First-principles data

an Au₄Ag(001) slab (C2/m) (12.3 Å film) was studied in GGA-PBE, where its density of states within about 0.2 eV of the Fermi level equals 0.290 states/eV per atom. WS2O (P4/mmm) was studied in r2SCAN meta-GGA (remark: doubtful: the cell and its end members may not have kept one structure), where its energy of mixing from WO3 and WS3 in the Pm-3m structure equals -4.415 meV/atom. Within MACE-MPA-0 (machine-learned potential), ordered Hf₀.₅Zr₀.₂₅Ti₀.₂₅O₂ (I-4) is found to have an energy of mixing from Zr3TiO8 and Hf3TiO8 in the I-42m structure of 0.096 meV/atom. Ag₃Au₃Sn₂ (P-6m2) was studied in r2SCAN meta-GGA, where its lattice constant a equals 6.076 Å and its lattice constant c equals 4.753 Å. Within r2SCAN meta-GGA, ordered Ge₀.₅Si₀.₅O₂ (C2) is found to have a mean electron mass of 0.60 m_e. Within GGA-PBE, Na₂LiNi₃O₆ (P-1) is found to have a calculated band gap of 0.00 eV. Within r2SCAN meta-GGA, the (100) surface of PbSn4Se5 (I4/mmm) (8.5 Å film) is found to have an ionization energy of 4.62 eV. a ZnBi(001) slab (Pbca) (4.1 Å film) was studied in PET-OMat-S (machine-learned potential), where its surface energy equals 0.16 J/m2. Within WC, chlorine incorporated on the oxygen sublattice (4-fold site) in La₂O₃ (lanthanum oxide) (C2/m) (under -2.4% of biaxial strain in the (10-10) plane, 1 in 24) (remark: doubtful: it includes the strain energy of another functional's geometry) is found to have a substitution energy of 4.55 eV. Within MACE-MPA-0 (machine-learned potential), bismuth incorporated on the mercury sublattice in HgBa₂CuO₄ (P4/mmm) (1 in 4) is found to have a substitution energy of 0.06 eV. Within GGA-PBEsol, Ni (Fm-3m) is found to have a lattice constant a of 3.461 Å, a density of 9.401 g/cm³, a mean distance to the nearest neighbour of 2.448 Å and a shortest distance between two atoms of 2.448 Å. Measurements on it find a = 3.524 Å (fcc) and a density of 8.85 g/cm³ (99.0% Ni, annealed). ordered Hf₀.₈Ti₀.₂Se₂ (C2/m) was studied in PET-MAD-S 1.6+D3(BJ) (machine-learned potential), where its shear modulus (Hill average) equals 25.30 GPa, its Young's modulus (Hill average) equals 61.68 GPa and its Poisson's ratio (Hill average) equals 0.219. The (11-20) surface of VMoN2 (P-6m2) (7.1 Å film) was studied in GGA-PBE, where its mean distance to the nearest neighbour equals 2.035 Å, its distance between the film's outermost nuclei equals 5.457 Å and its shortest distance between two atoms equals 1.940 Å. Sc₂Al₃InN₆ (Cm) was studied in GGA-PBEsol (remark: doubtful: it includes the strain energy of another functional's geometry), where its energy of mixing from Sc5InN6 and Al5InN6 in the C2/m structure equals 82.67 meV/atom. Within DFT-LDA, ZrB12 (Fm-3m) is found to have a density of states within about 0.4 eV of the Fermi level of 0.100 states/eV per atom. Within rVV10, ordered Sn₀.₅Ge₀.₅Bi₂Te₄ (C2/m) is found to have an energy of formation of -0.22 eV/atom. Within HSE06 hybrid DFT, a PbSnTe₂(110) slab (P4/mmm) (6.4 Å film) is found to have a calculated band gap of 1.24 eV. Within PBE+D3(BJ), a sheet of Bi2Te3 is found to have a mean electron mass of 0.09 m_e. Hf₂PS₂Cl (Pm) was studied in rev-vdW-DF2 (remark: doubtful: the gap is so narrow that the bands may be inverted), where its mean electron mass equals 0.50 m_e. Within r2SCAN meta-GGA, a zinc metagermanate ilmenite(11-20) slab (10.0 Å film) is found to have an electron affinity of 5.18 eV. Within GGA-PBEsol, strontium incorporated on the sodium sublattice (9-fold site) in Na₆S₅O (P3) (1 in 18) is found to have a substitution energy of -1.90 eV. Within GGA-PBEsol, cobalt incorporated on the iron sublattice in B20 iron monosilicide (25% Co) (remark: doubtful: the moment doesn't fit the electron count, so bands are partly filled on this k-mesh) is found to have a net spin moment of the cell of 2.157 μB and a largest spin moment on one atom of 0.667 μB. A neutral hafnium vacancy in FeB-type hafnium monosilicide (32-atom cell, Si-rich) was studied in SevenNet-0 (machine-learned potential), where its defect formation energy equals 1.47 eV. A neutral tantalum vacancy in TaTiCN (P4/mmm) (32-atom cell) was studied in r2SCAN meta-GGA, where its density of states within about 0.4 eV of the Fermi level equals 0.334 states/eV per atom.